Computed values

Within HSE06-D3(BJ)//r2SCAN+rVV10, the etch step (*Si)GeCl3 + *Ge-Cl → *Si + *Ge + GeCl4(g) (GeCl4 leaving, with a neighbour's Cl; once the site has reacted with 2 Cl2) on dimerized Si0.5Ge0.5(100)-(2×1) with all dimer atoms singly capped by chlorine (at the Ge that starts bonded to Cl at 2.18, Cl at 2.18, Cl at 2.19, Cl at 2.78 and Si at 2.53 Å, whose 2.53 Å bond breaks, 1.22 nm² cell) (remark: includes the strain of a crowded layer; its k-points omit Γ, so the gap may be too wide; one random arrangement of the alloy; the saddle covers only a later part of the step) is found to have a calculated gap of the thin slab with its surface states (at the transition state) of 1.00 eV.

Within RPBE//r2SCAN+rVV10, the etch reaction SnF4(s) + 2 Hacnac(g) → SnF2(acnac)2(g) + 2 HF(g) (acnac = 4-iminopent-2-en-2-olate) of SnF4(s) (I4/mmm) (remark: only r2SCAN+rVV10 has a lab check's verdict) is found to have an overall reaction energy per atom removed of 0.01 eV.

Within transition-state theory on RPBE-D3(0) on r2SCAN+rVV10 geometries, one Ar atom on free-standing monolayer 1H-MoS2 with a vacancy of one Mo and three of its S neighbours (cut from the upper face) (remark: not checked against measurements; the defect has reconstructed, with an atom moved to another site; rough, by a factor of ten or more; no tunnelling) is found to have a log10 of the rate of crossing the barrier through the sheet in s⁻¹ (per opening, from the gas at 1 bar, 25 °C) of -67.4 and a log10 of the rate of crossing the barrier through the sheet in s⁻¹ (per opening, from the gas at 1 bar, 400 °C) of -26.4.

Within HSE06 on r2SCAN geometries, an O atom (bonded to 2 In and 1 Ga at 1.88 to 2.18 Å) in amorphous In-Ga-Zn oxide (In:Ga:Zn = 2:3:1) (defect-free, quenched sample 3) (remark: such values missed their lab check; a learned potential made the glass) is found to have a quadrupole coupling C_Q of ¹⁷O of 3.72 MHz.

Within HSE06 hybrid DFT, As on Ga's site with added H near the interface of Al2O3 on cation-terminated In0.5Ga0.5As(001) (0.6 Å into the In0.5Ga0.5As from interface 1, the upper cation-terminated (001) face of In0.5Ga0.5As against Al2O3) (remark: one site in one model; the passivant doesn't stay bonded at the defect) is found to have a net spin moment (charge state +3) of 0.00 μB.

Within LAK on r2SCAN geometries, an O atom (bonded to 2 In and 1 Zn; 3.43 Å from the defect) at an O vacancy holding two H (charge +2; as one H on metal and a hydroxyl; the missing O was bonded to 1 In and 2 Ga; nearest metals Ga at 1.9 Å, Ga at 2.2 Å, In at 2.8 Å, In at 3.4 Å and In at 3.5 Å) in amorphous In-Ga-Zn oxide (In:Ga:Zn = 3:1:1) (remark: such values missed their lab check; a learned potential made the glass) is found to have a quadrupole coupling C_Q of ¹⁷O of 4.63 MHz.

Within r2SCAN+rVV10, SiMeCl3 adsorbed on bare monoclinic HfO2(-111) (adsorbed without dissociation, 0.76/nm²) (remark: at best metastable, as a reacted form is lower in r2SCAN+rVV10) is found to have a net Bader charge on the adsorbate of 0.08 e and a vacuum level shift on adsorption of 0.76 eV.

the reaction Al(N(CH3)2)2(dmap)* → Al(N(CH3)2)(dmap)* + N(CH3)2* on Al-terminated NiAl(100) (dmap: 1-dimethylamino-2-propoxide) was studied in rev-vdW-DF2 (remark: this method missed its lab check), where its activation barrier from the adsorbed reactant equals 0.59 eV and its energy of the transition state relative to the gas-phase reactant equals -2.73 eV.

Within r2SCAN on r2SCAN+rVV10 geometries, the reaction Si-O + HBr → Si-Br + H-O of one molecule with one Si-O bond in La2Si2O7 with an amorphous structure (minimum from a search over such bonds) (remark: barely checked against measurements; a learned potential made the glass; probably about 0.2 eV too low, to judge by coupled cluster on molecules; the search is unsure in glasses with a metal; the molecule may have easier ways to react) is found to have a transition-state energy (relative to the free gas and the empty glass) of 1.67 eV.

Within rev-vdW-DF2, Ir(cyclo[CCH2CH2CHCHCH2CH2CH])(C2H5C5H4) adsorbed on Ir(100) (remark: an adsorbate's ring lies on the surface, and has nearly left its metal) is found to have a shortest bond from adsorbate Ir to surface Ir of 2.52 Å, a shortest bond from adsorbate C to surface Ir of 2.07 Å, a longest C-C bond length within the adsorbate of 1.55 Å and a longest Ir-C bond length within the adsorbate of 2.10 Å.

gaseous GaBrI (name: bromoiodogallium) was studied in G0W0@ωB97X-D3(BJ)//ωB97X-D3(BJ) (remark: not checked against measurements), where its binding energy of occupied level 13 (counted from the highest, with levels of like energy grouped) equals 27.5 eV and its binding energy of occupied level 14 (counted from the highest, with levels of like energy grouped) equals 27.5 eV.

An ordered monolayer of the thiol C11H25NS (R-SH → RS* + ½ H2, R = 11-aminoundecyl) on clean Co(0001) single-crystal surface (molecular coverage 5.44 nm⁻², 2 per periodic cell) was studied in r2SCAN+rVV10 on rev-vdW-DF2 geometries (remark: not checked against measurements; uncertain by about 0.2 μB), where its change in the ferromagnetic slab's spin moment on coating equals 0.1 μB per molecule.

the step Si2H6* → SiH3SiH2* + H* on EtCp-precovered NiSi(111) (Ni/Si termination, 1.9 EtCp nm⁻²) (1.54 nm² surface supercell) was studied in harmonic transition-state theory on rev-vdW-DF2 (remark: this method missed its lab check on clean surfaces' barriers; any barrier to entering the layer is left out), where its log10 of the reaction probability per collision from the gas (300 °C, if the layer doesn't block it) equals -0.5.

An Y_Ge center in α-quartz germania (P3_121) (charge 0, spin 1/2, about C1 symmetry, nucleus: O with 1 Ge at 1.81 Å and 1 Y at 2.48 Å, with the most spin) was studied in PBEsol on HSE06 geometries (remark: a lower, rearranged state exists), where its isotropic ¹⁷O hyperfine coupling a equals -21.6 MHz, its axial ¹⁷O hyperfine coupling b (A∥ = a + 2b) equals -103 MHz, its quadrupole coupling eQVzz/h of ¹⁷O equals -9.66 MHz and its net spin on the atom (in its Voronoi cell) equals 0.715 electrons.

an additional N atom in a-Ru72B28 (averaged over structural models) was studied in r2SCAN meta-GGA (remark: not checked against measurements; a most stable site has a host atom moved to another place, and a lower one may have been missed; a learned potential made the glass), where its zero-point correction to the solution energy at the most stable site (from N2 gas) equals 0.03 eV.

the reaction AlH2(EtCp)* → AlH(EtCp)* + H* on Al/Co-terminated CoAl(110) was studied in r2SCAN+rVV10//rev-vdW-DF2 (remark: the same calculation in rev-vdW-DF2 missed its lab check; an adsorbate's ring lies on the surface, and has nearly left its metal; the slab's lower magnetic state isn't used), where its activation barrier from the adsorbed reactant equals 0.06 eV.

the first intermediate in the aqueous cleavage of the Si-C bond of SiF3-CH2F (a cluster model of a low-k film, as made or after a plasma) by HF2⁻ (3 further explicit waters, etchant at 1 mol/L, associative path; at this point: adduct) was studied in ωB97M-V/SMD//B3LYP-D4, where its Si-C Wiberg bond order (bond to the leaving group) equals 0.73, its intrinsic atomic orbital charge on the central Si equals 1.96 e and its intrinsic atomic orbital charge on the leaving C equals -0.40 e.

Sc on Al's site next to a vacancy of N in wurtzite AlN (P63mc) (charge 0, spin 1/2, about Cs symmetry, nucleus: N with 4 Al at 1.88 to 1.90 Å, 4.23 Å from the atom with the most spin, mean of 2 alike) was studied in HSE06 hybrid DFT, where its net p spin on the atom (in its PAW sphere) equals 0.005 electrons.

Within HSE06 hybrid DFT, N on O's site next to Zn on In's site in bixbyite In2O3 (Ia-3) (charge -1, spin 1/2, on the In site with 6 O at a mean 2.19 Å, about C1 symmetry, nucleus: O with 3 In at 2.13 to 2.22 Å and 1 Zn at 2.20 Å, 2.92 Å from the atom with the most spin) is found to have an isotropic ¹⁷O hyperfine coupling a of -7.65 MHz, an axial ¹⁷O hyperfine coupling b (A∥ = a + 2b) of -4.19 MHz, a quadrupole coupling eQVzz/h of ¹⁷O of 1.58 MHz, a field-gradient asymmetry η of 0.59, a net spin on the atom (in its Voronoi cell) of 0.021 electrons and a net s spin on the atom (in its PAW sphere) of 0.001 electrons.

solid Ti(C12H14NO)2(NMe2)2 (C12H14NO has SMILES CC([O-])=CC(C)=Nc1ccc(C)cc1) (molecular solid in P21/c, primitive cell of 4 formula units, assumed to pack like the corresponding hafnium compound) was studied in r2SCAN+rVV10//rev-vdW-DF2 (remark: the same calculation in rev-vdW-DF2 missed its lab check on differences between like compounds), where its static sublimation energy (no vibrations) equals 166.8 kJ/mol and its sublimation enthalpy at 298 K (estimated as the static energy minus 2RT) equals 161.8 kJ/mol.

Within RPBE//r2SCAN+rVV10, the reaction Mg(dmae)2* + 2 H* (on O) → Mg vacancy holding 2 H + Mg(dmae)2(g) (dmae = 2-dimethylaminoethoxide) at a top Mg atom (originally bonded to 5 O) on bare MgO(100) (1.41 nm² cell) (remark: not checked against measurements; a state may be metastable; crowded by its periodic images) is found to have a desorption energy of the etch product of 0.81 eV.

Within HISS, interstitial H near the interface of SiO2 on relaxed Si0.25Ge0.75(001) (host a-SiO2, depth from interface 2: 2.8 Å, bonded neighbors: 1 Ge at q = +1, 1 H at q = -1) (remark: one site in one model; the defect moves or rebonds away from this site; the same calculation in HSE06 missed its lab check) is found to have a transition level above valence band of Si0.25Ge0.75 (0/-1) of 0.55 eV.

an As vacancy near the heterointerface of Al0.25Ga0.75As grown pseudomorphically on GaAs(001) (0.7-Å depth into GaAs relative to interface 1, bonded to 4 Ga atoms) was studied in HSE06 hybrid DFT (remark: one site in one model; one charge is only metastable; this method missed its lab check), where its transition level above valence band of Al0.25Ga0.75As (+2/+1) equals -0.10 eV and its transition level below conduction band of Al0.25Ga0.75As (+2/+1) equals 1.67 eV.

Within HISS, an Al dangling bond (backed by three N) with added Cl near the interface of Si3N4 on the polar faces of Al0.25Ga0.75N (0.7 Å into the Al0.25Ga0.75N from interface 1, the metal face, (0001), of Al0.25Ga0.75N against Si3N4) (remark: one site in one model; the site was built around H, so may be tight; a lower structure may be missing; not checked against measurements) is found to have a passivation reaction energy (negative if exothermic) exchanging atoms with Cl2 molecules (Fermi level at mid-gap of Al0.25Ga0.75N) of -1.11 eV and a passivation reaction energy (negative if exothermic) from HCl, releasing 1/2 H2 (Fermi level at mid-gap of Al0.25Ga0.75N) of -0.09 eV.

A (101) slab of SnO2 (tin dioxide) (P4_2/mnm) (rutile structure, 15.9 Å thick slab, O-terminated on both sides, relaxed in a (1×1) surface cell, cleaved between atomic planes 1.03 Å apart, O atom 1.57 Å below the topmost atom) was studied in r2SCAN meta-GGA, where its outward displacement from the bulk site equals 0.08 Å, its lateral displacement from the bulk site equals 0.02 Å, its Bader charge equals -1.26 e and its shortest O-Sn distance equals 2.111 Å.

SiH3N(CH3)2* → N(CH3)2* + SiH3* on Si-terminated TaSi2(10-12) with 7.9 CH3O nm⁻² preadsorbed (1.53 nm² surface supercell) was studied in harmonic transition-state theory on optB88-vdW//rev-vdW-DF2 (remark: the same calculation in rev-vdW-DF2 missed its lab check on clean surfaces' barriers; the layer has a lower arrangement that the search missed; the surface itself rearranges; counts from the reactant's rearranged layer; the top may be too high, as its layer is in a higher form than the reactant's; the search may have missed a lower arrangement of the layer; may include a further rebuilding of the surface; only an estimate, as no saddle converged; may be too fast, as any rise to the separated fragments isn't counted), where its log10 of the reaction probability per collision from the gas (300 °C, if the layer doesn't block it) equals -17.1.

The reaction Si-Si + HCl → Si-Cl + H-Si of one molecule with one Si-Si bond in amorphous hydrogenated silicon-rich nitride (SiN:H) with 13 atomic percent hydrogen (simulation cell Si52N56H16) (cleaving one typical 2.28 Å bond, attacked Si center with 2 N and 2 Si ligands, leaving Si with 2 N and 2 Si, angles to the bond at the leaving atom 86°, 102° and 119°) was studied in r2SCAN on r2SCAN+rVV10 geometries (remark: not checked against measurements; the glass is a bond-switching model), where its energy of the molecule beside the bond before it reacts (relative to the free gas and the empty glass) equals 0.59 eV.

Within HSE06 hybrid DFT, an interface-adjacent O interstitial in the SiO2/GaN(1-100) heterostructure (in amorphous SiO2, 0.7 Å from interface 1, coordinated by 2 Ga and 1 Si in charge state +2 and by 1 Ga and 1 Si in charge state -2) (remark: one site in one model; this method missed its lab check) is found to have an isotropic N-14 hyperfine coupling of the atom with the most spin (charge state -1) of 36.5 MHz.

the O-site Cl dopant in amorphous InGaZnO (In/Ga/Zn = 1/4/1) (on a fourfold-coordinated O site with Ga (1.85, 1.90, 2.13 Å) and Zn (2.20 Å) neighbors in the pristine host) was studied in HSE06 (relaxed in HSE06) (remark: a learned potential made the glass; not checked against measurements; one site in one model), where its transition level below conduction band (+1/-1) equals -0.13 eV.

Within HSE06 on r2SCAN geometries, an O atom (bonded to 1 In and 3 Zn; 2.56 Å from the defect) at interstitial H (charge -1; as H on metal; nearest metals Zn at 2.0 Å, In at 2.0 Å, Zn at 2.0 Å, Zn at 2.3 Å and Zn at 3.1 Å) in amorphous In-Zn oxide (In:Zn = 2:1) (remark: such values missed their lab check; a learned potential made the glass; it may ionize in a larger cell; usually not the lowest form at this charge) is found to have a quadrupole coupling C_Q of ¹⁷O of 1.65 MHz.

An O atom (bonded to 2 Ga and 1 Zn at 1.83 to 1.96 Å) (the higher in coupling of 2 such) in amorphous Ga-Zn oxide (Ga:Zn = 2:1) (defect-free, quenched sample 8) was studied in r2SCAN meta-GGA (remark: such values missed their lab check; a learned potential made the glass), where its quadrupole coupling C_Q of ¹⁷O equals 5.52 MHz and its field-gradient asymmetry η equals 0.72.

Within RPBE, 4-atom palladium cluster on the (0001) surface of titanium (putative global minimum, unreacted with the surface) (remark: the same calculation in r2SCAN+rVV10 missed its lab check; a larger cell may hold a lower, longer shape; the slab's magnetism may be an artefact) is found to have a binding energy per atom against isolated adatoms (positive if bound) of 0.04 eV, an energy to detach one atom as an isolated adatom of -0.01 eV, a binding energy per atom against free atoms (positive if bound) of 4.27 eV and an energy to split into adsorbed clusters of 2 and 2 atoms of 0.04 eV.